Calculated properties

(010) monoclinic Ag2 Ba3 Sn2 surface (C2/m), 7.4 Å slab by AM05 => calculated electronic band gap 0.00 eV
Ca2MgWO6 (P21/c), (010) surface, 8.3 Å film by HISS+SOC => ionisation energy 7.04 eV
(001) monoclinic Mo1 Nb2 W8 surface (C2/m), 20.5 Å slab by PBEsol => electronic density of states near the Fermi level (within about 0.2 eV) 0.613 states/eV per atom
ScPd14Au (P4/mmm), neutral Pd vacancy (site 2 of 5), 32-atom cell by AM05 => electronic density of states near the Fermi level (within about 0.4 eV) 1.298 states/eV per atom
cubic Pb3 Y1 (Pm-3m) by PBEsol => electronic density of states near the Fermi level (within about 0.4 eV) 0.543 states/eV per atom
(100) tetragonal Co2 La1 P2 surface (P4/nmm), 6.0 Å slab by PBEsol => net magnetization 0.00 μ_B/atom
(001) monoclinic ordered In0.5GaAl0.5O3 surface (C2/c), 5.2 Å slab by HISS => calculated minimum direct band gap 4.359 eV
CoNi2Zn (R-3m), (11-20) surface, 3.8 Å film by HSE06 (remark: doubtful: the run may have ended in a false, metastable or unconverged electronic or spin state) => electronic density of states near the Fermi level (within about 0.2 eV) 0.137 states/eV per atom, spin polarisation near the Fermi level 70.79 %, maximum spin magnetic moment on a single atom 2.192 Bohr magnetons
rhombohedral Al1 Fe3 Ge1 (R-3m) by r2SCAN => net magnetization 1.35 μ_B/atom
monoclinic Pt3 Si1 (C2/m) by PET-OMat-S (machine-learned potential) => cell volume per atom 15.2 Å³ per atom
monoclinic Co4 Ir1 Ni1 (C2) by r2SCAN => net magnetization 1.46 μ_B/atom
LiNbO3-type TiNiO3 by HSE06 (remark: not the ground state; doubtful: it includes the strain energy of another functional's geometry) => enthalpy of formation -2.56 eV atom⁻¹ [experiment: TiNiO3 (trigonal): formation enthalpy = -1202.1 kJ/mol (298 K)]
monoclinic Co1 Ni2 Si2 Ti1 (P21/m), neutral titanium-on-silicon antisite defect (Ti_Si) (7-fold site), 24-site supercell by PBEsol => electronic density of states near the Fermi level (within about 0.4 eV) 0.653 states/eV per atom
CdHg4STe4 (Imm2), (100) surface, 4.5 Å film by PBEsol => E_surf 0.16 J/m^2
(110) tetragonal Mg1 Rh1 Zr2 surface (P4mm), 4.6 Å slab by v2-sregTM (remark: doubtful) => electronic density of states near the Fermi level (within about 0.2 eV) 0.909 states/eV per atom
monoclinic Al7 Ga5 (C2/m), neutral missing aluminum atom (v_Al) (next to 6 Al and 6 Ga), 36-atom supercell, Al-rich conditions by HSE06 (remark: doubtful: it includes the strain energy of another functional's geometry) => formation energy 0.18 eV